## SnRhBa2 [R3m], 119Sn Mössbauer resonance
r2SCAN+rVV10 results
quadrupole splitting (QS) at the Sn site: -1.20 mm/s
V_zz(Sn): 14.4 ×10²¹ V/m²
Sn quadrupolar asymmetry parameter η_Q: 0.04

## Au2Pt3Pd4 [C2/m], 197Au Mössbauer resonance
r²SCAN results
quadrupole splitting (QS) at the Au site: -0.27 mm/s
V_zz(Au): -2.25 ×10²¹ V/m²
Au quadrupolar asymmetry parameter η_Q: 0.85

## AuBaSe2 [P4mm], 197Au Mössbauer resonance
r2SCAN+rVV10 results
quadrupole splitting (QS) at the Au site: 1.97 mm/s
V_zz(Au): 18.6 ×10²¹ V/m²
Au quadrupolar asymmetry parameter η_Q: 0.00

## Au2CuZr [Pmmn], 197Au Mössbauer resonance
r²SCAN results
quadrupole splitting (QS) at the Au site: 0.96 mm/s
V_zz(Au): 8.97 ×10²¹ V/m²
Au quadrupolar asymmetry parameter η_Q: 0.22

## AuBa2GeSi2 [Fmmm], 197Au Mössbauer resonance
r²SCAN results
quadrupole splitting (QS) at the Au site: 4.56 mm/s
V_zz(Au): 41.9 ×10²¹ V/m²
Au quadrupolar asymmetry parameter η_Q: 0.40

## Au2Ag2ZrMg2Sc [P-4m2], 197Au Mössbauer resonance
r²SCAN results
quadrupole splitting (QS) at the Au site: -0.28 mm/s
V_zz(Au): -2.57 ×10²¹ V/m²
Au quadrupolar asymmetry parameter η_Q: 0.48

## Pd2IrMg4 [R-3m], 193Ir Mössbauer resonance
r²SCAN results
quadrupole splitting (QS) at the Ir site: -0.29 mm/s
V_zz(Ir): -1.87 ×10²¹ V/m²
Ir quadrupolar asymmetry parameter η_Q: 0.00

## InAuSr2 [P4/mmm], 197Au Mössbauer resonance
r²SCAN results
quadrupole splitting (QS) at the Au site: -0.44 mm/s
V_zz(Au): -4.11 ×10²¹ V/m²
Au quadrupolar asymmetry parameter η_Q: 0.00

## AuCoSe2 [P63/mmc], 197Au Mössbauer resonance
r²SCAN results
quadrupole splitting (QS) at the Au site: -4.34 mm/s
V_zz(Au): -40.9 ×10²¹ V/m²
Au quadrupolar asymmetry parameter η_Q: 0.00

## AuSbS [P213], 197Au Mössbauer resonance
r²SCAN results
quadrupole splitting (QS) at the Au site: -0.17 mm/s
V_zz(Au): -1.62 ×10²¹ V/m²
Au quadrupolar asymmetry parameter η_Q: 0.00

## ZnAuSb2 [Cm], 197Au Mössbauer resonance
r²SCAN results
quadrupole splitting (QS) at the Au site: -2.30 mm/s
V_zz(Au): -21.7 ×10²¹ V/m²
Au quadrupolar asymmetry parameter η_Q: 0.01

## AuMn4Ti5 [P4/mmm], 197Au Mössbauer resonance
r²SCAN results
quadrupole splitting (QS) at the Au site: -2.02 mm/s
V_zz(Au): -19.1 ×10²¹ V/m²
Au quadrupolar asymmetry parameter η_Q: 0.00

## C15H19AuClN3O [P21], 197Au Mössbauer spectrum
r2SCAN+rVV10 results
quadrupole splitting (QS) at the Au site: -7.04 mm/s
V_zz(Au): -66.4 ×10²¹ V/m²
Au quadrupolar asymmetry parameter η_Q: 0.02

## Hf2Ta2Ir [I4/mmm], 193Ir Mössbauer spectrum
r²SCAN results
quadrupole splitting (QS) at the Ir site: -3.46 mm/s
V_zz(Ir): -22.5 ×10²¹ V/m²
Ir quadrupolar asymmetry parameter η_Q: 0.00

## AuCl5 [Cmcm], 197Au Mössbauer spectrum
r2SCAN+rVV10 results
quadrupole splitting (QS) at the Au site: -1.83 mm/s
V_zz(Au): -17.2 ×10²¹ V/m²
Au quadrupolar asymmetry parameter η_Q: 0.14

## Sc2HfCuAu2Zn3 [Amm2], 197Au Mössbauer spectrum
r²SCAN results
quadrupole splitting (QS) at the Au site: 2.71 mm/s
V_zz(Au): 24.6 ×10²¹ V/m²
Au quadrupolar asymmetry parameter η_Q: 0.49

## Au2PtIrBa8 [P2/m], 197Au Mössbauer resonance
r²SCAN results
quadrupole splitting (QS) at the Au site: 0.94 mm/s
V_zz(Au): 8.41 ×10²¹ V/m²
Au quadrupolar asymmetry parameter η_Q: 0.55

## Ir3RhK4S8 [R-3m], 193Ir Mössbauer resonance
r²SCAN results
quadrupole splitting (QS) at the Ir site: 1.55 mm/s
V_zz(Ir): 10.0 ×10²¹ V/m²
Ir quadrupolar asymmetry parameter η_Q: 0.18

## Ga3IrCo2Hf3 [P-62m], 193Ir Mössbauer resonance
r²SCAN results
quadrupole splitting (QS) at the Ir site: 6.29 mm/s
V_zz(Ir): 40.8 ×10²¹ V/m²
Ir quadrupolar asymmetry parameter η_Q: 0.00

## GaZnIr2Sr2 [Ibam], 193Ir Mössbauer resonance
r²SCAN results
quadrupole splitting (QS) at the Ir site: 0.31 mm/s
V_zz(Ir): 1.76 ×10²¹ V/m²
Ir quadrupolar asymmetry parameter η_Q: 0.96

## AuGeAs2 [I-42d], 197Au Mössbauer resonance
r²SCAN results
quadrupole splitting (QS) at the Au site: 0.94 mm/s
V_zz(Au): 8.85 ×10²¹ V/m²
Au quadrupolar asymmetry parameter η_Q: 0.00

## AuHgCsSe2 [Cmme], 197Au Mössbauer resonance
r2SCAN+rVV10 results
quadrupole splitting (QS) at the Au site: -5.26 mm/s
V_zz(Au): -48.5 ×10²¹ V/m²
Au quadrupolar asymmetry parameter η_Q: 0.37

## AuPd6Mn2 [Fmmm], 197Au Mössbauer resonance
r²SCAN results
quadrupole splitting (QS) at the Au site: -0.78 mm/s
V_zz(Au): -7.34 ×10²¹ V/m²
Au quadrupolar asymmetry parameter η_Q: 0.15

## L10 AuPd, 197Au Mössbauer resonance
r²SCAN results
quadrupole splitting (QS) at the Au site: -0.10 mm/s
V_zz(Au): -0.92 ×10²¹ V/m²
Au quadrupolar asymmetry parameter η_Q: 0.00

## IrNiSi2 [Pmc21], 193Ir Mössbauer resonance
r²SCAN results
quadrupole splitting (QS) at the Ir site: 2.86 mm/s
V_zz(Ir): 18.4 ×10²¹ V/m²
Ir quadrupolar asymmetry parameter η_Q: 0.25

## AuYSb2 [P4/nmm], 197Au Mössbauer resonance
r²SCAN results
quadrupole splitting (QS) at the Au site: -0.07 mm/s
V_zz(Au): -0.66 ×10²¹ V/m²
Au quadrupolar asymmetry parameter η_Q: 0.00

## Zn9Au2Sr [I41/amd], 197Au Mössbauer resonance
r²SCAN results
quadrupole splitting (QS) at the Au site: 1.53 mm/s
V_zz(Au): 14.2 ×10²¹ V/m²
Au quadrupolar asymmetry parameter η_Q: 0.24

## Au2La3Si3 [Cmcm], 197Au Mössbauer resonance
r²SCAN results
quadrupole splitting (QS) at the Au site: 3.99 mm/s
V_zz(Au): 37.5 ×10²¹ V/m²
Au quadrupolar asymmetry parameter η_Q: 0.16

## Ir4LaB4 [P42/n], 193Ir Mössbauer resonance
r²SCAN results
quadrupole splitting (QS) at the Ir site: -2.01 mm/s
V_zz(Ir): -12.2 ×10²¹ V/m²
Ir quadrupolar asymmetry parameter η_Q: 0.63

## SnZn2Ir4Hf [P4/mmm], 193Ir Mössbauer resonance
r²SCAN results
quadrupole splitting (QS) at the Ir site: 2.38 mm/s
V_zz(Ir): 15.4 ×10²¹ V/m²
Ir quadrupolar asymmetry parameter η_Q: 0.13

## Ta7Ir6B8 [P6/m], 193Ir Mössbauer spectrum
r²SCAN results
quadrupole splitting (QS) at the Ir site: -0.97 mm/s
V_zz(Ir): -5.86 ×10²¹ V/m²
Ir quadrupolar asymmetry parameter η_Q: 0.70

## InAu2Mg7 [I4/mmm], 197Au Mössbauer resonance
r²SCAN results
quadrupole splitting (QS) at the Au site: 0.11 mm/s
V_zz(Au): 1.04 ×10²¹ V/m²
Au quadrupolar asymmetry parameter η_Q: 0.00